We ran DFT-r2SCAN on the (100) face of MgTi3V5O16 (magnesium titanium vanadium oxide) in No. 1 (terminated by half a layer of O, with O beneath) and found that its E_vac − EF is 4.49 eV.
When the (10-14) face of calcite-type VBO3 (O-terminated, with VBO beneath, from the bulk band edges) is calculated with DFT-HSE06, the ionization energy is 6.84 eV.
We ran r²SCAN with HSE06 band edges on Ti on Al's site in 4H-AlN in P63mc (site 2a at 0 0 0) and found that its zero-phonon line (ZPL) for hole capture at q = 0 is 4.01 eV, its lattice relaxation energy for hole capture by the 0 charge state is 0.84 eV, its mean phonon energy ħω for hole capture at q = 0 is 82 meV, its Huang–Rhys factor (lower bound) for hole capture in the 0 charge state is 10.3, its classical barrier ΔEb for non-radiative hole capture in the 0 charge state is 2.98 eV and its peak emission energy Eem for hole capture at charge 0 (if radiative) is 3.17 eV.
When F on Te's site in Ge4TeSe3 in R3m (in the growth that favours it most) is calculated with r²SCAN+rVV10 with HSE06 band edges (remark: further charges may be stable), the energy of formation for net charge +1 with the electron chemical potential at the VBM is 0.98 eV and the energy of formation for net charge -1 with the electron chemical potential at the VBM is 1.66 eV.
We ran r²SCAN+rVV10 with HSE06 band edges on O on As's site in CdIn2GeAs4 in I-42m (in the growth that favours it most) and found that its formation energy (EF = Eg/2) is 1.55 eV.
We ran r²SCAN+rVV10 with HSE06 band edges on a Cd_Zn center in ordered Cd0.5Zn0.5Te in No. 115 (in the growth that favours it most) and found that its energy of formation for net charge 0 with the electron chemical potential at the VBM is -0.01 eV.
When the C_O-Mg_Si associate in alpha-quartz SiO2 is calculated with PBE0, the (0/-) CTL above the VBM is 5.55 eV and the (-/2-) CTL above the VBM is 5.99 eV.
When In on Hf's site next to Sr on Hf's site in monoclinic HfO2 in P21/c is calculated with DFT-HSE06 (remark: the host may rearrange around In_Hf–Sr_Hf(+2); the host may rearrange around In_Hf(+1); the host may rearrange around Sr_Hf(+2)), the E_bind (energy cost of separating the pair) for Fermi level at the host's own trapped hole's level is 0.04 eV.
When the (100) surface of In3(PO4)2 in I-43d (ending in half a plane of O over P, 2 O, 3 In, 2 O, P, 4 O and P) is calculated with DFT-r2SCAN, the surface energy γ is 0.83 J/m2.
When CoTaS4 (cobalt tantalum sulfide) in No. 31 is calculated with r²SCAN+rVV10, the exfoliation energy (E_exf) is 21.3 meV/Å^2, the E_exfol/atom is 67 meV per atom and the single-layer ionization energy (IE) is 5.97 eV.
We ran DFT-r2SCAN on a neutral Pd vacancy in TiPd2 in I4/mmm (Pd-rich) and found that its formation energy before relaxation is 1.94 eV and its change in total magnetic moment is 0.0 Bohr magnetons.
We ran DFT-r2SCAN on Y on Zr's site next to a vacancy of O in monoclinic ZrO2 in P21/c and found that its lowest energy found at a separation of 4.91 Å relative to the nearest-neighbor pair (charge state +1) is 0.38 eV and its lowest energy found at a separation of 5.02 Å relative to the nearest-neighbor pair (charge state +1) is 0.38 eV.
We ran DFT-HSE06 on a Si_Ga center in ordered Ga0.25Al0.75As in No. 215 and found that its (+/0) CTL above the VBM is 1.88 eV and its (+/0) CTL below the CBM is 0.02 eV.
We ran DFT-r2SCAN on the C_Al-Si_Al associate in alpha-Al2O3 in No. 167 and found that its E_bind (energy cost of separating the pair) for (C_Al–Si_Al)^3+ formed from C_Al^2+ + Si_Al^+ is -0.13 eV, its E_bind (energy cost of separating the pair) for (C_Al–Si_Al)^2+ formed from C_Al^+ + Si_Al^+ is 0.41 eV, its E_bind (energy cost of separating the pair) for (C_Al–Si_Al)^+ formed from C_Al^0 + Si_Al^+ is 0.74 eV and its E_bind (energy cost of separating the pair) for (C_Al–Si_Al)^0 formed from C_Al^- + Si_Al^+ is 1.08 eV.
We ran r²SCAN with HSE06 band edges on V on In's site in InVO4 in Cmcm and found that its (2+/+) CTL above the VBM is 1.29 eV, its (2+/+) CTL below the CBM is 3.42 eV, its (+/0) CTL above the VBM is 2.52 eV, its (+/0) CTL below the CBM is 2.19 eV, its (0/-) CTL above the VBM is 3.79 eV and its (0/-) CTL below the CBM is 0.92 eV.
We ran DFT-HSE06 on N on Te's site in Ag2GeTe2S in Cmc21 and found that its (0/-) CTL above the VBM is 0.05 eV and its (0/-) CTL below the CBM is 0.63 eV.
When a V_N center in Mg2ZnN2 (magnesium zinc nitride) in No. 139 (in equilibrium with the phases into which the crystal would decompose) is calculated with r²SCAN with HSE06 band edges (remark: further charges may be stable), the formation energy (EF = Eg/2) is 0.54 eV.
When the (131) face of Y6GaTe5 (yttrium gallium telluride) in No. 12 (Y-terminated, with Y4GaTe5 beneath) is calculated with r²SCAN+rVV10, the surface energy γ is 0.69 J/m2.
We ran DFT-HSE06 on an I_Te center in InGeTe3 in No. 148 and found that its (+/0) CTL above the VBM is 1.15 eV and its (+/0) CTL below the CBM is 0.00 eV.
When the (111) face of CsCl-type MgDy (terminated by half a layer of Mg, with Dy beneath) is calculated with DFT-r2SCAN, the outward relaxation of surface Mg atoms relative to the slab center is -0.25 angstrom.
When a Fe_Mg center in ordered Mg0.5Cd0.5SiAs2 in No. 82 is calculated with r²SCAN with HSE06 band edges, the (+/0) CTL above the VBM is 0.27 eV, the (+/0) CTL below the CBM is 1.61 eV, the (0/-) CTL above the VBM is 1.33 eV and the (0/-) CTL below the CBM is 0.55 eV.
We ran DFT-r2SCAN on the (001) face of scheelite-type ReNaO4 (terminated by 2 O, with NaRe beneath) and found that its surface energy γ is 0.25 J/m2.
We ran DFT-HSE06 on the B_Si-P_Si associate in sinoite (Si2N2O) (remark: some electrons of B_Si–P_Si(-4) may be the host's own; B_Si–P_Si(-4) may not be converged; the host may rearrange around B_Si–P_Si(-4); some electrons of P_Si(-3) may be the host's own) and found that its E_bind (energy cost of separating the pair) for (B_Si–P_Si)^4- formed from B_Si^- + P_Si^3- is -1.16 eV.
We ran DFT-HSE06 on the (010) face of BiCuW2O8 (bismuth copper tungsten oxide) in No. 2 (terminated by half a layer of BiCu, with O beneath, from the bulk band edges) and found that its electron affinity χ is 2.09 eV.
When C8H8O4Zn in No. 2 is calculated with r²SCAN+rVV10, the single-layer thickness (outermost atoms, center to center) is 12.26 angstrom, the centre-to-centre layer separation in the crystal is 12.36 angstrom and the d_min (interlayer, atom to atom) is 2.16 angstrom.
When the (100) face of Li3Pd intermetallic in No. 225 (LiPd-terminated, with 2 Li beneath) is calculated with DFT-r2SCAN, the E_vac − EF is 3.11 eV.
We ran r²SCAN+rVV10 with HSE06 band edges on a V_Cu center in sulvanite-type TaCu3Te4 (in the growth that favours it most) and found that its energy of formation for net charge 0 with the electron chemical potential at the VBM is 1.08 eV and its energy of formation for net charge -1 with the electron chemical potential at the VBM is 1.18 eV.
We ran r²SCAN+rVV10 on AuSBr in No. 14 and found that its formation energy per atom is -0.12 eV per atom.
When the (20-1) surface of Sr2Cu2S3 in C2/m (ending in Cu over S, from the bulk band edges) is calculated with DFT-HSE06, the electron affinity χ is 3.02 eV.
We ran r²SCAN with HSE06 band edges on a V_Ba center in Ba4Zr3O10 (barium zirconium oxide) in No. 139 (site 4e at 0 0 0.3) (remark: further charges may be stable) and found that its number of unpaired electrons per defect of charge +2 is 0.00, its number of unpaired electrons per defect of charge -1 is 1 and its number of unpaired electrons per defect of charge -2 is 0.00.
When a Si_Sb center in Al3Sr3Ge2SbO14 in No. 150 is calculated with r²SCAN with HSE06 band edges (remark: further charges may be stable), the emission linewidth at 300 K for electron capture by the 0 charge state is 0.79 eV.
We ran DFT-r2SCAN on the (10-10) face of GaMo2C MAX phase (terminated by Ga (out of Mo2Ga), with 2 Mo (out of Mo2Ga) and 2 C beneath) and found that its outward relaxation of surface Ga atoms relative to the slab center is -0.17 angstrom.